Computed values

At the optB88-vdW level, a neutral Pt vacancy (next to 12 Pt) in intermetallic Pt7Sn (Fm-3m) (supercell of 32 atoms, under platinum-rich conditions) (remark: doubtful: it includes the strain energy of another functional's geometry) shows an energy of formation of 1.02 eV.
At the GGA-PBEsol level, a neutral N interstitial in Mn2CoGe (P4/mmm) (32-atom cell) shows an electronic density of states near the Fermi level (within about 0.4 eV) of 0.874 states/eV per atom, a spin polarization near the Fermi level of -12.65 %, a net μ_spin per cell of 36.46 μ_B and a maximum spin magnetic moment on a single atom of 2.198 μ_B.
At the PET-OMAD-S (machine-learned potential) level, the (010) facet of titanium germanide (Ti5Ge) (Cmmm) (6.4 Å thick film) shows a surface energy of 1.96 J/m^2.
At the MACE-MPA-0 (machine-learned potential) level, Pb2 Se2 Sn1 Te2 Zn1 (P-1) shows a Debye temperature from elastic constants of 157.5 K.
According to GGA-PBEsol, intermetallic FeNiGa6 (Pmn2_1) has an electronic density of states near the Fermi level (within about 0.4 eV) of 0.341 states/eV per atom and an energy of mixing ΔE_mix (reference states: NiGa3 and FeGa3, both in space group P42/mnm) of -12.66 meV atom⁻¹.
At the GGA-PBEsol level, a neutral Mg vacancy (next to 2 Bi and 10 Mg) in intermetallic Mg14MnBi (P-6m2) (relative to the pure elements, supercell of 32 atoms) shows an energy of formation of 0.58 eV.
At the r2SCAN+SOC level, a neutral Zr vacancy (site 2 of 2) in zirconium palladium antimonide (Zr3Pd4Sb4) (I-42m) (relative to the pure elements, supercell of 33 atoms) (remark: doubtful: it includes the strain energy of another functional's geometry) shows an energy of formation of 3.88 eV.
According to HISS, a (11-20) surface slab of titanium selenide (TiSe) (roughly 8 Å in thickness, outermost Se sites occupied by S) has a computed band-gap energy of 0.00 eV.
At the r2SCAN meta-GGA level, a Hf atom occupying a Pu lattice site in plutonium ruthenium boride (PuRuB4) (Cmmm) (sublattice concentration 1/4) (remark: not the ground state) shows an electronic density of states near the Fermi level (within about 0.4 eV) of 0.345 states/eV per atom, a spin polarization near the Fermi level of 33.31 %, a net μ_spin per cell of 13.92 μ_B and a maximum spin magnetic moment on a single atom of 4.241 μ_B.
At the r2SCAN meta-GGA level, neutral antisite Rh on the Na sublattice in sodium rhodium selenide (NaRhSe2) (R-3m) (supercell size: 28 atoms) shows a net μ_spin per cell of 1.999 μ_B and a maximum spin magnetic moment on a single atom of 1.384 μ_B.
According to optB88-vdW, a neutral Ge vacancy (site 1 of 2) in C1 Ge3 Si4 (P-4m2) (relative to the pure elements, supercell of 64 atoms) (remark: doubtful: it includes the strain energy of another functional's geometry) has an energy of formation of 1.01 eV.
At the GGA-PBEsol level, silver gallium sulfide (Ag2GaS3) (Cc) shows an electronic density of states near the Fermi level (within about 0.4 eV) of 0.490 states/eV per atom, a Voigt–Reuss–Hill shear modulus of 14.61 GPa, an E_VRH of 41.02 GPa, a Voigt-Reuss-Hill Poisson ratio ν_VRH of 0.404, a speed of sound (longitudinal, polycrystalline) of 4.277 km/s and a transverse sound velocity vt of the polycrystalline aggregate of 1.715 km/s.
At the r2SCAN meta-GGA level, a B atom occupying a N lattice site in barium cobalt silver nitride (Ba2CoAgN) (P4/mmm) (sublattice concentration 1/6) shows a unit-cell edge length a of 5.814 Å, a unit-cell parameter c of 3.585 Å, an avg. dopant–NN distance (2 neighbors) of 1.921 Å and an atomic volume change ΔΩ/Ω0 of 2.247 %.
According to r2SCAN+rVV10, a Fe atom occupying an Ir lattice site in intermetallic Ca4Ir (Pm-3m) (sublattice concentration 1/8) (remark: doubtful) has a net μ_spin per cell of 4.391 μ_B.
According to r2SCAN+SOC, Cu2 Ge1 S3(100) surface (Imm2) (9.4 Å thick film) has an ionization potential (IP) of 5.29 eV.
At the r2SCAN+SOC level, a Si atom occupying a Ga lattice site (next to 4 Cu, 4 Ga and 2 Pd) in intermetallic Pd2Cu3Ga8 (Cmmm) (sublattice concentration 1/16) shows an electronic density of states near the Fermi level (within about 0.4 eV) of 0.292 states/eV per atom.
According to MACE-MPA-0 (machine-learned potential), intermetallic PdNiCu(110) surface (I4mm) (5.6 Å thick film) has a surface energy of 1.55 J/m^2.
According to GGA-PBEsol, a neutral Ag vacancy (next to 6 Ag and 8 Ca) in calcium silver germanide (Ca4Ag3Ge) (R-3m) (relative to the pure elements, supercell of 32 atoms) has an energy of formation of 0.74 eV.
At the r2SCAN meta-GGA level, a (110) surface slab of intermetallic HfPd2Sn (≈9-Å-thick layer) shows a workfunction of 4.25 eV.
According to r2SCAN meta-GGA, a Zr atom occupying a Hf lattice site in hafnium tantalum boride (HfTaB4) (P6/mmm) (sublattice concentration 1/4) (remark: doubtful) has an electronic density of states near the Fermi level (within about 0.4 eV) of 0.230 states/eV per atom.
According to vdW-DF-cx, Ta substituting for Ti in MgTiPd (P4/nmm) (1 in 8) (remark: doubtful: it includes the strain energy of another functional's geometry) has a substitution energy of 0.36 eV.
According to HSE06 hybrid DFT, Sr2ZnTe2F2 (P-4m2) has a computed max. energy gap near EF of 2.686 eV and a computed energy of the lowest unoccupied state relative to the highest occupied state of 2.686 eV.
According to r2SCAN meta-GGA, intermetallic Hf2PdAu3(110) surface (P4mm) (9.9 Å thick film) has a mean NN distance of 2.790 Å, a film thickness measured between the outermost atomic centers of 7.571 Å and a minimum distance between any two atoms of 2.670 Å.
At the DFT-LDA level, intermetallic MnFe2(001) surface (Fmmm) (11.9 Å thick film) shows an electronic density of states near the Fermi level (within about 0.2 eV) of 1.308 states/eV per atom, a spin polarization near the Fermi level of 32.01 % and a maximum spin magnetic moment on a single atom of 2.211 μ_B.
According to HSE06 hybrid DFT, zirconium platinum silicide (ZrPtSi) (P6_3mc) has an electronic density of states near the Fermi level (within about 0.4 eV) of 0.199 states/eV per atom.
According to r2SCAN meta-GGA, a neutral Sb vacancy (next to 1 Al and 3 Ga) in Al2 As1 Ga2 Sb3 (P3m1) (relative to the pure elements, supercell of 32 atoms) has an energy of formation of 3.23 eV.
At the TM level, a neutral Se vacancy (site 3 of 5) in Ge1 S3 Se5 Sn3 (P3m1) (supercell size: 48 atoms) (remark: doubtful) shows a net μ_spin per cell of 0.128 μ_B and a maximum spin magnetic moment on a single atom of 0.022 μ_B.
At the GGA-PBEsol level, a sheet of ScTeI shows an ionization potential (IP) of 5.13 eV.
According to r2SCAN+SOC, Al5 As1 In1 N5 (P3m1) has an electronic density of states near the Fermi level (within about 0.4 eV) of 0.088 states/eV per atom.
At the GGA-PBEsol level, intermetallic RhCoCu2Al6 (P3m1) shows a mean atomic volume of 14.4 Å^3/atom.
According to HSE06 hybrid DFT, the (010) facet of indium tantalum oxide (InTaO3) (C2/m) (8.3 Å thick film) has an electron affinity χ of 2.64 eV.
According to GGA-PBEsol, gold thallium sulfide (AuTlS2) (P4/mbm) has a mean atomic volume of 23.9 Å^3/atom.